Relaxed structures from a DFT study of F on O's site in a stack of amorphous HfO2 and amorphous SiO2 between TiN(001) electrodes with 1.7 more O per nm²

They can include metastable forms and reference structures, such as a clean host or a free molecule. Learned potentials proposed many of the starting structures, and made any amorphous part.

A periodic cell (FHf35N65O121Si24Ti65), relaxed in r2SCAN:
311
Lattice="10.79 0 0 0 10.79 0 -0.2897 2.055 31.5144" pbc="T T T"
N 6.384 0.304 0.044
N 3.932 1.957 0.05
N 5.538 4.43 0.021
N 0.569 7.733 0.009
N 8.861 9.426 0.033
N 2.248 10.237 0.038
N 8.06 2.752 0.101
Ti 3.489 4.026 0.145
N 9.704 5.288 0.071
Ti 1.003 5.705 0.136
Ti 5.119 6.505 0.146
N 7.188 6.891 0.068
Ti 2.647 8.153 0.144
N 4.687 8.562 0.058
Ti 4.312 10.64 0.081
Ti 5.965 2.344 0.165
Ti 6.417 0.276 2.144
N 8.476 0.702 2.098
Ti 10.55 1.119 2.084
N 1.814 1.53 2.085
Ti 3.861 1.924 2.133
N 5.98 2.353 2.127
Ti 8.11 2.761 2.112
N 10.132 3.191 2.085
Ti 1.377 3.554 2.119
N 3.478 4.015 2.125
N 7.634 4.839 2.104
Ti 9.673 5.259 2.124
N 0.979 5.678 2.111
Ti 3.052 6.087 2.13
N 5.143 6.511 2.12
Ti 7.25 6.936 2.118
N 9.287 7.345 2.087
Ti 0.52 7.783 2.131
N 2.635 8.178 2.115
N 6.811 8.999 2.09
Ti 8.876 9.423 2.112
N 0.154 9.839 2.072
Ti 2.207 10.288 2.115
N 4.313 10.661 2.117
Ti 5.597 4.438 2.162
Ti 4.747 8.602 2.151
N 6.396 0.279 4.24
N 10.541 1.12 4.231
Ti 5.978 2.351 4.218
N 8.051 2.771 4.244
Ti 3.468 4.019 4.232
N 5.56 4.434 4.237
N 9.7 5.266 4.231
Ti 0.998 5.689 4.221
Ti 5.134 6.511 4.214
N 7.223 6.923 4.241
N 0.573 7.767 4.222
Ti 2.643 8.176 4.231
N 4.736 8.588 4.24
Ti 6.819 9.007 4.227
N 8.881 9.418 4.219
Ti 0.163 9.842 4.242
N 2.232 10.257 4.249
Ti 4.305 10.67 4.237
Ti 8.469 0.707 4.288
Ti 1.819 1.534 4.302
N 3.886 1.946 4.257
Ti 10.116 3.186 4.273
N 1.396 3.602 4.252
Ti 7.635 4.839 4.273
N 3.065 6.1 4.253
Ti 9.293 7.338 4.26
N 5.964 2.353 6.338
N 3.468 4.031 6.333
Ti 5.546 4.443 6.308
Ti 9.7 5.269 6.324
N 0.987 5.699 6.335
N 5.148 6.514 6.325
Ti 0.576 7.766 6.323
N 2.663 8.183 6.345
Ti 4.759 8.586 6.322
Ti 8.883 9.411 6.323
Ti 6.396 11.046 6.336
N 8.464 0.695 6.372
Ti 10.539 1.109 6.355
N 1.808 1.537 6.383
Ti 3.883 1.962 6.413
Ti 8.033 2.774 6.394
N 10.103 3.189 6.37
Ti 1.371 3.626 6.411
N 7.624 4.846 6.359
Ti 3.087 6.104 6.395
Ti 7.211 6.927 6.388
N 9.298 7.341 6.37
N 6.821 9 6.384
N 0.167 9.838 6.372
Ti 2.24 10.253 6.388
N 4.316 10.663 6.358
Ti 8.456 0.643 8.435
Ti 1.747 1.514 8.427
Ti 5.959 2.353 8.412
Ti 10.029 3.212 8.404
Ti 3.515 4.056 8.381
N 5.53 4.438 8.376
Ti 7.592 4.805 8.436
N 9.704 5.262 8.41
Ti 0.938 5.805 8.391
Ti 5.174 6.535 8.397
Ti 9.341 7.342 8.449
N 0.586 7.795 8.435
Ti 2.682 8.213 8.425
N 4.781 8.605 8.401
N 8.904 9.405 8.414
Ti 4.371 10.601 8.367
N 10.533 1.112 8.518
N 3.859 1.943 8.527
N 3.086 6.116 8.539
N 7.243 6.92 8.543
Ti 6.843 9.053 8.525
Ti 0.158 9.775 8.455
N 6.383 11.053 8.464
N 8.009 2.745 8.6
N 1.311 3.672 8.594
N 2.278 10.266 8.653
O 5.853 2.458 10.46
O 3.188 4.035 10.549
O 7.589 4.771 10.51
O 1.083 5.952 10.542
O 5.22 6.486 10.54
O 9.27 7.1 10.546
O 2.929 8.114 10.468
O 0.284 9.934 10.52
O 8.564 11.456 10.52
O 1.688 1.855 10.633
O 10.017 2.96 10.634
O 7.158 8.91 10.601
Hf 3.89 2.076 10.661
Hf 1.01 3.926 10.735
Hf 3.3 6.151 10.704
Hf 7.211 6.803 10.715
Hf 7.786 2.775 10.907
Hf 10.614 0.989 11.196
Hf 2.175 9.782 11.201
O 3.974 10.844 11.255
Hf 10.543 6.985 12.001
Hf 7.914 10.127 12.015
O 6.852 1.143 12.487
O 1.42 8.135 12.47
O -0.094 4.953 12.568
O 3.986 2.197 12.7
O 2.803 5.498 12.691
O 9.412 8.842 12.698
O 1.361 11.087 12.664
O 9.48 1.074 12.807
O 8.044 3.479 12.843
O 7.197 6.697 12.845
O 6.122 9.518 12.947
O 5.204 4.455 13.104
Hf 4.954 11.207 13.212
F 1.517 2.939 13.678
Hf 6.925 4.865 13.791
Hf 3.513 3.85 13.866
Hf 2.391 7.105 13.89
O 4.206 7.727 13.916
Hf 8.072 1.758 14.103
O 10.319 6.926 14.143
Hf 6.173 7.929 14.2
O 3.437 10.265 14.247
O 8.233 10.384 14.45
Hf 10.54 4.851 14.57
Hf 1.912 11.63 14.57
Hf 9.78 8.966 14.699
O 6.002 11.628 14.955
O 3.598 2.006 15.052
O 9.664 3.011 15.067
O 1.666 5.502 15.058
O 0.155 10.652 15.144
O 6.786 3.256 15.155
O 6.057 6.157 15.206
O 1.722 8.348 15.387
O 8.516 5.245 15.469
O 7.997 8.134 15.505
O 4.219 4.224 15.748
O 5.545 9.083 15.816
Hf 3.558 9.127 16.108
O 8.195 1.486 16.231
O 1.245 2.017 16.276
Hf 5.164 2.287 16.251
Hf 7.133 10.326 16.299
O 3.452 6.974 16.479
Hf 10.22 1.114 16.645
Hf 8.238 3.544 16.726
O 10.291 7.979 16.695
O 2.877 10.831 16.74
O 10.627 5.407 16.804
Hf 5.011 5.69 16.833
Hf 1.35 6.823 16.823
Hf 8.636 6.742 16.944
O 9.07 10.194 17.167
O 6.226 3.876 17.511
O 6.091 11.61 17.558
O 6.698 6.765 17.706
O 9.849 2.799 17.757
Hf 2.239 1.571 18.005
O 4.093 2.493 18.076
O 1.443 8.423 18.232
O 6.902 9.314 18.184
O 0.489 11.066 18.196
O 8.622 4.968 18.28
O 4.072 9.002 18.436
Hf 10.292 9.228 18.46
Hf 0.04 4.314 18.615
O 1.607 5.752 18.608
O 4.437 6.194 18.719
O 9.132 7.449 18.998
O 1.469 3.095 19.059
Hf 5.664 7.913 19.054
O 7.552 2.065 19.265
Hf 5.849 3.015 19.308
Hf 7.044 10.934 19.377
Hf 2.509 9.15 19.733
O 2.738 11.29 19.853
O 8.99 10.273 19.996
Hf 2.945 5.696 20.088
Hf 8.371 5.924 20.131
O 5.319 11.969 20.156
O 0.463 9.279 20.441
O 7.022 4.285 20.566
O 4.56 4.44 20.591
O 10.126 4.771 20.555
O 6.274 6.636 20.605
O 6.251 9.338 20.627
O 3.153 7.561 20.662
Si 3.911 11.676 20.905
Si 10.016 9.999 21.247
Si 5.851 5.194 21.267
O 1.698 5.123 21.546
O 4.099 10.228 21.649
O 3.711 2.116 21.929
Si 0.275 4.526 21.956
O 10.557 11.314 21.97
O 8.387 6.237 22.05
Si 5.647 9.781 22.057
O 0.37 2.959 22.311
O 9.3 9.035 22.33
O 6.499 11.091 22.518
O 5.713 5.164 22.857
Si 0.426 1.534 23.036
O 5.617 8.703 23.24
O 10.351 5.18 23.251
O 1.957 11.88 23.359
Si 3.348 1.878 23.524
O 6.538 2.769 23.482
Si 8.905 5.873 23.525
O 0.641 8.427 23.667
Si 9.815 8.615 23.822
Si 6.209 12.018 23.845
Si 6.385 4.285 24.065
O 3.178 9.178 24.055
O 4.605 11.837 24.132
O 7.852 4.921 24.32
O 9.106 7.261 24.322
O 3.178 3.187 24.449
Si 4.605 8.541 24.495
O 10.475 12.194 24.462
O 4.327 6.984 24.819
Si 1.756 8.87 24.761
O 9.538 9.787 24.888
O 7.085 11.477 25.045
O 5.397 4.245 25.348
O 1.238 10.208 25.483
Si -0.229 10.908 25.476
Si 3.849 3.906 25.764
O 1.97 7.659 25.817
O 5.138 9.18 25.882
O 2.968 5.221 26.085
Si 3.3 6.774 26.084
Si 7.157 11.585 26.673
O 7.864 2.217 26.957
O 10.246 11.349 26.96
O 3.77 3.105 27.147
O 7.869 10.213 27.148
O 5.62 11.723 27.182
O 4.029 7.353 27.419
Si 4.93 8.717 27.453
O 8.216 4.822 27.583
O 8.682 7.51 27.611
O 1.698 12.45 27.627
O 10.179 3.02 27.811
Si 8.58 3.277 27.971
Si 0.12 12.379 28.031
Si 7.921 8.893 28.118
O 6.332 8.477 28.167
O 4.168 9.887 28.298
Si 2.831 2.549 28.365
Si 8.544 6.132 28.526
Si 5.001 11.277 28.613
O 3.925 12.39 29.204
O 2.099 3.529 29.392
O 9.807 5.651 29.439
O 8.092 2.925 29.465
O 8.684 9.306 29.471
O -0.078 11.823 29.505
O 7.346 6.509 29.554
O 6.244 11.071 29.577
Ti 8.155 2.781 31.287
Ti 1.613 3.592 31.262
Ti 9.89 5.282 31.272
Ti 8.961 9.367 31.289
Ti 7.294 6.862 31.362
Ti 6.508 11.081 31.441
Ti -0.131 11.87 31.353
N 10.277 3.202 31.502
N 1.137 5.654 31.505
N 2.77 8.148 31.495

A periodic cell (Hf35N65O122Si24Ti65), relaxed in r2SCAN:
311
Lattice="10.79 0 0 0 10.79 0 -0.2897 2.055 31.5144" pbc="T T T"
N 6.384 0.253 0.023
N 3.936 1.902 0.021
N 7.187 6.84 0.046
N 4.687 8.509 0.03
N 8.861 9.364 0.013
N 2.247 10.178 0.007
Ti 4.309 10.588 0.047
Ti 5.963 2.288 0.136
N 8.056 2.703 0.076
Ti 3.486 3.975 0.109
N 9.695 5.233 0.055
Ti 1.001 5.647 0.107
Ti 5.118 6.453 0.114
Ti 2.646 8.098 0.111
Ti 10.546 1.054 2.038
N 1.811 1.473 2.036
N 0.149 9.782 2.045
Ti 6.414 0.218 2.114
N 8.473 0.643 2.069
Ti 3.863 1.864 2.101
N 5.978 2.297 2.096
Ti 8.109 2.714 2.099
N 10.126 3.134 2.061
Ti 1.363 3.5 2.099
N 3.476 3.959 2.083
Ti 5.596 4.384 2.133
N 7.631 4.785 2.085
Ti 9.665 5.209 2.083
N 0.975 5.62 2.079
Ti 3.051 6.032 2.092
N 5.141 6.455 2.091
Ti 7.25 6.874 2.102
N 9.283 7.286 2.075
Ti 0.516 7.716 2.109
N 2.632 8.117 2.08
Ti 4.742 8.546 2.122
N 6.809 8.941 2.069
Ti 8.875 9.367 2.083
Ti 2.204 10.224 2.088
N 4.311 10.602 2.086
N 10.534 1.057 4.19
Ti 1.815 1.466 4.231
N 3.885 1.883 4.211
Ti 5.974 2.289 4.19
N 8.047 2.712 4.217
N 1.395 3.541 4.188
Ti 3.472 3.966 4.186
N 5.557 4.375 4.207
N 9.697 5.204 4.223
Ti 0.986 5.624 4.175
N 3.059 6.039 4.207
Ti 5.129 6.452 4.189
N 7.217 6.862 4.226
N 0.567 7.703 4.2
Ti 2.636 8.106 4.188
N 4.729 8.524 4.209
Ti 6.817 8.946 4.206
N 8.875 9.356 4.195
Ti 0.147 9.778 4.215
N 2.227 10.191 4.213
Ti 4.309 10.603 4.204
N 6.392 11.01 4.208
Ti 8.465 0.641 4.256
Ti 10.108 3.123 4.259
Ti 7.638 4.787 4.26
Ti 9.289 7.28 4.264
N 8.457 0.633 6.341
Ti 10.542 1.048 6.331
N 1.81 1.463 6.315
Ti 3.876 1.891 6.341
N 5.96 2.292 6.312
Ti 8.021 2.715 6.338
N 10.104 3.117 6.332
Ti 1.379 3.536 6.284
N 3.468 3.965 6.285
Ti 5.56 4.38 6.278
N 0.983 5.623 6.305
Ti 3.064 6.04 6.343
N 5.14 6.449 6.305
Ti 0.568 7.708 6.291
N 2.651 8.114 6.309
Ti 4.743 8.519 6.288
Ti 8.884 9.345 6.305
N 0.156 9.771 6.347
Ti 2.231 10.175 6.329
N 4.308 10.595 6.315
Ti 6.383 10.992 6.303
N 7.625 4.784 6.354
Ti 9.708 5.198 6.369
Ti 7.205 6.858 6.371
N 9.291 7.275 6.363
N 6.812 8.937 6.358
N 5.54 4.378 8.343
Ti 4.372 10.539 8.312
Ti 8.414 0.589 8.407
Ti 1.783 1.495 8.374
Ti 5.941 2.291 8.392
Ti 10.127 3.062 8.356
N 1.375 3.536 8.366
Ti 3.466 3.99 8.353
Ti 7.546 4.73 8.406
Ti 1.023 5.638 8.383
Ti 5.112 6.466 8.393
Ti 9.344 7.333 8.408
N 0.575 7.71 8.386
Ti 2.646 8.119 8.408
N 4.761 8.546 8.361
N 8.884 9.342 8.407
N 6.361 11.001 8.424
N 10.523 1.037 8.518
N 3.869 1.871 8.484
N 8 2.697 8.546
N 9.726 5.171 8.519
N 3.065 6.048 8.473
Ti 6.83 8.992 8.475
Ti 0.125 9.75 8.45
N 7.216 6.858 8.553
N 2.273 10.161 8.591
O 1.814 1.387 10.389
O 5.819 2.409 10.415
O 3.365 4.039 10.418
O 2.834 8.097 10.376
O 7.764 4.763 10.543
O 0.974 5.834 10.503
O 5.111 6.433 10.498
O 0.16 9.862 10.526
O 8.435 11.439 10.466
O 9.933 2.976 10.594
O 9.232 7.027 10.642
O 7.105 8.892 10.645
Hf 3.782 2.114 10.678
Hf 9.919 5 10.681
Hf 3.095 6.031 10.716
Hf 7.041 6.858 10.742
Hf 7.702 2.591 11.034
Hf 2.212 9.934 10.985
Hf 10.611 1.034 11.106
O 4.018 10.855 11.367
Hf 7.761 10.242 12.068
Hf 10.483 7.611 12.164
O 1.511 8.462 12.405
O 6.743 1.265 12.524
O 1.216 11.26 12.556
O 9.305 1.214 12.653
O 3.636 2.258 12.703
O 10.241 5.452 12.708
O 2.852 5.76 12.714
O 7.047 6.76 12.842
O 9.269 9.043 12.797
O 7.976 3.538 12.857
O 6.034 9.652 13.037
O 5.159 4.413 13.209
Hf 4.798 11.373 13.342
O 1.348 3.3 13.903
Hf 6.873 4.928 13.851
Hf 2.319 7.384 13.888
Hf 3.364 4.053 13.982
O 4.152 7.943 14.104
Hf 8.043 1.838 14.178
O -0.116 7.422 14.168
Hf 1.8 1.225 14.35
Hf 6.126 8.034 14.263
O 3.284 10.481 14.347
O 8.197 10.535 14.477
Hf -0.021 4.694 14.563
Hf 9.802 9.166 14.914
O 3.642 2.131 15.02
O 1.818 5.704 15.015
O 0.175 10.877 15.041
O 5.992 11.735 15.021
O 9.663 3.014 15.092
O 6.802 3.333 15.228
O 6.032 6.24 15.252
O 8.556 5.317 15.527
O 7.992 8.206 15.497
O 1.778 8.508 15.539
O 4.159 4.326 15.871
O 5.567 9.204 15.889
Hf 3.572 9.294 16.178
O 8.223 1.552 16.326
O 1.324 2.045 16.341
Hf 5.127 2.386 16.328
Hf 7.134 10.444 16.356
O 3.501 7.118 16.644
Hf 10.28 1.199 16.67
O 0.077 5.245 16.7
Hf 8.267 3.628 16.782
Hf 1.428 6.859 16.836
O 10.314 7.915 16.756
Hf 4.995 5.791 16.915
Hf 8.576 6.814 16.937
O 9.231 10.144 16.941
O 3.258 10.998 17.04
O 6.271 3.966 17.573
O 6.124 11.727 17.632
O 6.7 6.865 17.724
O 9.875 2.849 17.811
Hf 2.281 1.616 18.089
O 4.109 2.648 18.164
O 7.008 9.433 18.22
O 0.512 11.111 18.204
O 8.724 5.085 18.277
O 1.465 8.51 18.273
Hf 10.32 9.249 18.471
Hf 0.115 4.365 18.613
O 4.133 9.043 18.62
O 1.61 5.872 18.671
O 4.499 6.254 18.834
O 9.107 7.554 19.05
O 1.542 3.196 19.137
Hf 5.746 8.001 19.119
O 7.56 2.161 19.375
Hf 5.845 3.117 19.367
Hf 7.035 11.051 19.443
Hf 2.516 9.189 19.813
O 9.011 10.376 19.976
O 2.7 11.347 19.955
Hf 2.957 5.739 20.147
Hf 8.445 5.99 20.174
O 5.299 12.05 20.193
O 0.445 9.322 20.459
O 7.065 4.4 20.579
O 10.188 4.851 20.578
O 4.608 4.509 20.679
O 6.321 6.742 20.678
O 6.303 9.417 20.672
O 3.064 7.583 20.77
Si 3.909 11.733 20.957
Si 10.003 10.059 21.244
Si 5.902 5.292 21.316
O 1.755 5.129 21.626
O 4.123 10.277 21.689
O 3.727 2.175 21.983
Si 0.31 4.567 21.989
O 10.564 11.344 22.005
O 8.428 6.269 22.095
Si 5.67 9.84 22.091
O 0.36 2.992 22.325
O 9.27 9.087 22.317
O 6.507 11.162 22.538
O 5.779 5.24 22.91
Si 0.432 1.576 23.056
O 10.389 5.214 23.295
O 5.638 8.753 23.268
O 1.963 11.925 23.392
O 6.556 2.821 23.538
Si 3.355 1.922 23.565
Si 8.943 5.904 23.568
O 0.636 8.482 23.634
Si 9.808 8.662 23.8
Si 6.213 12.068 23.873
Si 6.419 4.34 24.113
O 3.182 9.207 24.056
O 4.614 11.882 24.175
O 9.13 7.309 24.343
O 7.895 4.955 24.378
O 3.187 3.228 24.489
Si 4.606 8.57 24.501
O 10.484 12.24 24.487
Si 1.75 8.897 24.739
O 4.321 7.012 24.823
O 9.535 9.831 24.87
O 7.09 11.476 25.048
O 5.413 4.301 25.387
O 1.239 10.228 25.478
Si -0.225 10.934 25.47
Si 3.867 3.946 25.793
O 1.948 7.673 25.788
O 5.133 9.2 25.895
O 2.967 5.247 26.114
Si 3.281 6.801 26.076
Si 7.162 11.571 26.671
O 7.885 2.193 26.953
O 10.249 11.345 26.963
O 7.862 10.191 27.142
O 3.789 3.132 27.172
O 5.628 11.729 27.186
O 3.994 7.38 27.421
Si 4.915 8.725 27.456
O 8.21 4.791 27.567
O 8.66 7.481 27.586
O 1.716 12.442 27.621
O 10.195 3.014 27.819
Si 8.591 3.253 27.963
Si 0.137 12.371 28.022
Si 7.906 8.865 28.098
O 6.317 8.461 28.171
O 4.164 9.897 28.306
Si 2.84 2.55 28.364
Si 8.531 6.105 28.5
Si 5.008 11.277 28.61
O 3.938 12.394 29.21
O 2.086 3.513 29.39
O 9.799 5.625 29.411
O 8.685 9.263 29.45
O 8.098 2.892 29.454
O 7.336 6.472 29.534
O -0.067 11.797 29.49
O 6.255 11.048 29.564
Ti 9.887 5.232 31.231
Ti 8.151 2.736 31.273
Ti 1.609 3.548 31.262
Ti 7.289 6.807 31.342
Ti 8.957 9.323 31.258
Ti -0.127 11.804 31.328
Ti 6.51 11.023 31.422
N 10.268 3.157 31.484
N 1.132 5.609 31.467
N 5.247 6.431 31.511
N 2.772 8.094 31.458
N 0.272 9.737 31.494

A periodic cell (FHf35N65O121Si24Ti65), relaxed in HSE06:
311
Lattice="10.79 0 0 0 10.79 0 -0.2897 2.055 31.5144" pbc="T T T"
N 10.552 1.103 0.03
N 3.938 1.886 0.042
N 1.435 3.54 0.002
N 5.553 4.373 0.042
N 0.569 7.679 0.025
N 8.876 9.347 0.049
N 6.384 0.238 0.057
N 8.067 2.709 0.121
N 9.7 5.227 0.114
N 7.199 6.812 0.11
N 4.687 8.501 0.076
N 2.264 10.174 0.065
Ti 4.328 10.556 0.1
Ti 5.954 2.253 0.191
Ti 3.481 3.999 0.156
Ti 1.038 5.647 0.164
Ti 5.09 6.453 0.17
Ti 2.655 8.067 0.166
Ti 10.573 1.031 2.046
Ti 6.413 0.235 2.147
N 8.476 0.635 2.096
N 1.818 1.469 2.057
Ti 3.876 1.861 2.123
N 5.99 2.292 2.129
Ti 8.124 2.712 2.126
N 10.134 3.125 2.083
N 3.485 3.946 2.119
N 7.64 4.767 2.108
Ti 9.649 5.215 2.113
N 0.979 5.603 2.109
Ti 3.062 6.008 2.088
N 5.149 6.444 2.124
Ti 7.264 6.847 2.128
N 9.295 7.28 2.099
N 2.636 8.104 2.111
N 6.818 8.935 2.087
Ti 8.877 9.35 2.127
N 0.153 9.777 2.061
Ti 2.208 10.237 2.139
N 4.327 10.593 2.112
Ti 1.357 3.462 2.154
Ti 5.626 4.372 2.178
Ti 0.519 7.712 2.162
Ti 4.762 8.534 2.169
N 10.547 1.051 4.196
Ti 1.851 1.471 4.239
N 3.891 1.87 4.231
Ti 5.976 2.247 4.176
N 8.053 2.705 4.226
N 1.404 3.535 4.195
Ti 3.482 3.991 4.196
N 5.562 4.367 4.216
N 9.703 5.194 4.228
Ti 1.03 5.625 4.176
N 3.07 6.034 4.233
Ti 5.091 6.459 4.189
N 7.22 6.854 4.228
N 0.573 7.701 4.208
Ti 2.63 8.059 4.205
N 4.732 8.513 4.225
Ti 6.843 8.965 4.214
N 8.888 9.345 4.195
Ti 0.136 9.773 4.23
N 2.239 10.178 4.225
Ti 4.344 10.576 4.235
N 6.4 10.995 4.218
Ti 8.456 0.618 4.301
Ti 10.117 3.099 4.295
Ti 7.622 4.776 4.302
Ti 9.315 7.29 4.309
Ti 1.374 3.51 6.249
N 8.464 0.633 6.338
N 1.815 1.459 6.313
N 5.969 2.283 6.307
Ti 8.032 2.738 6.333
N 10.11 3.108 6.325
N 3.476 3.953 6.282
Ti 5.593 4.371 6.251
N 0.992 5.608 6.304
N 5.149 6.44 6.3
Ti 0.579 7.698 6.262
N 2.659 8.102 6.312
Ti 4.742 8.517 6.266
Ti 8.896 9.335 6.277
Ti 2.25 10.182 6.292
N 4.313 10.584 6.306
Ti 6.36 10.989 6.3
Ti 10.578 1.063 6.354
Ti 3.86 1.876 6.36
N 7.631 4.774 6.355
Ti 9.696 5.173 6.359
Ti 3.087 6.02 6.396
Ti 7.213 6.821 6.359
N 9.304 7.265 6.364
N 6.824 8.931 6.355
N 0.161 9.766 6.357
Ti 10.146 3.036 8.322
Ti 3.472 4.008 8.335
N 5.547 4.367 8.327
N 4.771 8.533 8.342
Ti 4.402 10.496 8.281
Ti 8.41 0.559 8.363
Ti 1.82 1.513 8.35
Ti 5.928 2.255 8.361
N 1.381 3.52 8.355
Ti 7.511 4.724 8.36
Ti 1.075 5.614 8.357
Ti 5.074 6.472 8.376
Ti 9.383 7.362 8.352
N 0.584 7.711 8.37
Ti 2.619 8.08 8.385
Ti 6.859 8.999 8.426
N 8.905 9.335 8.394
Ti 0.114 9.778 8.423
N 6.362 10.993 8.422
N 10.543 1.025 8.522
N 3.88 1.855 8.472
N 7.998 2.699 8.548
N 9.734 5.175 8.476
N 3.071 6.049 8.495
N 7.222 6.85 8.524
N 2.286 10.147 8.592
O 1.824 1.372 10.389
O 5.826 2.386 10.387
O 3.372 4.01 10.433
O 2.819 8.083 10.383
O 8.484 11.448 10.443
O 7.767 4.774 10.5
O 0.978 5.811 10.496
O 5.114 6.438 10.496
O 0.177 9.862 10.525
Hf 3.794 2.089 10.615
O 9.953 2.975 10.576
Hf 9.921 4.998 10.571
O 9.251 7.036 10.615
O 7.141 8.894 10.599
Hf 3.097 6.008 10.672
Hf 7.044 6.858 10.668
Hf 7.708 2.601 10.921
Hf 2.208 9.901 10.954
Hf 10.644 1.045 11.071
O 4.031 10.819 11.329
Hf 7.826 10.224 11.995
Hf 10.446 7.544 12.177
O 6.795 1.218 12.473
O 1.477 8.354 12.46
O 1.273 11.247 12.58
O 9.372 1.18 12.662
O 3.81 2.223 12.685
O 10.196 5.45 12.653
O 2.828 5.662 12.739
O 7.96 3.522 12.781
O 7.097 6.782 12.815
O 9.296 9.038 12.807
O 6.1 9.606 12.979
O 5.205 4.449 13.079
Hf 4.886 11.277 13.221
F 1.437 3.168 13.755
Hf 3.487 3.956 13.833
Hf 6.9 4.947 13.76
Hf 2.376 7.294 13.89
Hf 8.081 1.865 14.092
O 4.185 7.92 14.062
O 10.464 7.301 14.24
Hf 6.173 8.027 14.252
O 3.355 10.45 14.316
Hf 1.855 1.056 14.408
O 8.195 10.547 14.488
Hf 10.493 5.058 14.612
Hf 9.746 9.181 14.906
O 5.977 0.983 14.968
O 9.663 3.197 15.012
O 3.565 2.154 15.052
O 1.63 5.705 15.057
O 0.166 10.85 15.095
O 6.814 3.377 15.155
O 6.04 6.233 15.192
O 8.53 5.417 15.463
O 7.978 8.237 15.541
O 1.767 8.497 15.465
O 4.215 4.354 15.727
O 5.567 9.236 15.843
Hf 3.577 9.268 16.131
O 8.242 1.631 16.23
Hf 5.135 2.43 16.246
O 1.287 2.079 16.298
Hf 7.11 10.502 16.331
O 3.469 7.105 16.568
Hf 10.263 1.245 16.667
Hf 8.251 3.682 16.699
O 10.63 5.533 16.806
Hf 4.999 5.799 16.85
Hf 1.377 6.952 16.845
O 10.295 8.086 16.761
Hf 8.628 6.866 16.999
O 9.146 10.253 17.025
O 3.078 10.933 16.967
O 6.249 3.98 17.511
O 6.132 11.799 17.602
O 9.859 2.939 17.732
O 6.681 6.886 17.687
Hf 2.278 1.658 18.035
O 4.097 2.651 18.088
O 6.938 9.464 18.209
O 0.475 11.171 18.21
O 8.626 5.09 18.286
O 1.433 8.538 18.288
Hf 10.297 9.344 18.491
Hf 0.063 4.421 18.627
O 1.617 5.853 18.619
O 4.108 9.054 18.567
O 4.472 6.268 18.769
O 9.102 7.554 19.036
O 1.473 3.204 19.075
Hf 5.709 7.999 19.088
Hf 5.858 3.101 19.304
O 7.561 2.148 19.368
Hf 7.027 11.045 19.444
Hf 2.52 9.23 19.793
O 2.719 11.388 19.916
O 8.991 10.377 20.015
Hf 2.95 5.763 20.109
Hf 8.389 5.995 20.171
O 5.295 12.067 20.18
O 0.45 9.387 20.465
O 7.035 4.378 20.563
O 4.58 4.513 20.621
O 10.139 4.85 20.575
O 6.291 6.715 20.642
O 3.077 7.61 20.719
O 6.266 9.418 20.669
Si 3.905 11.759 20.949
Si 5.87 5.264 21.291
Si 10.006 10.089 21.275
O 1.706 5.16 21.564
O 4.101 10.296 21.67
O 3.728 2.182 21.991
Si 0.28 4.59 21.982
O 10.532 11.391 22.023
O 8.381 6.28 22.088
Si 5.64 9.844 22.092
O 9.3 9.103 22.343
O 0.345 3.027 22.356
O 6.484 11.152 22.561
O 5.741 5.195 22.881
Si 0.419 1.606 23.081
O 10.357 5.254 23.273
O 5.601 8.75 23.258
O 1.952 11.95 23.384
Si 3.349 1.929 23.574
O 6.558 2.807 23.562
Si 8.906 5.928 23.559
O 0.633 8.461 23.681
Si 9.813 8.671 23.832
Si 6.206 12.059 23.902
Si 6.396 4.332 24.107
O 3.17 9.2 24.069
O 4.603 11.885 24.182
O 9.096 7.326 24.339
O 7.86 4.975 24.36
O 3.179 3.224 24.508
Si 4.592 8.563 24.51
O 10.493 12.249 24.516
O 4.307 7.007 24.827
Si 1.75 8.893 24.773
O 9.551 9.844 24.895
O 7.078 11.479 25.085
O 5.395 4.3 25.381
O 1.25 10.236 25.49
Si -0.209 10.944 25.503
Si 3.856 3.94 25.815
O 1.959 7.681 25.828
O 5.129 9.186 25.898
O 2.962 5.246 26.125
Si 3.287 6.797 26.096
Si 7.176 11.562 26.712
O 7.897 2.182 27.001
O 10.276 11.345 26.997
O 3.782 3.133 27.194
O 7.886 10.185 27.179
O 5.649 11.71 27.232
O 4.016 7.366 27.43
Si 4.931 8.715 27.464
O 8.227 4.782 27.627
O 8.688 7.471 27.641
O 1.725 12.44 27.662
O 10.198 2.999 27.869
Si 8.599 3.241 28.02
Si 7.923 8.854 28.135
Si 0.152 12.365 28.075
O 6.337 8.445 28.16
O 4.182 9.878 28.319
Si 2.85 2.543 28.404
Si 8.55 6.097 28.558
Si 5.019 11.255 28.651
O 3.949 12.377 29.231
O 2.101 3.495 29.434
O 8.103 2.883 29.506
O 9.807 5.62 29.478
O 8.676 9.25 29.501
O -0.048 11.792 29.541
O 7.348 6.476 29.578
O 6.247 11.018 29.62
Ti 8.148 2.724 31.319
Ti 1.679 3.551 31.324
Ti 9.906 5.224 31.287
Ti 8.969 9.315 31.296
Ti 7.272 6.78 31.374
N 2.788 8.094 31.448
Ti -0.132 11.774 31.375
Ti 6.525 11.045 31.475
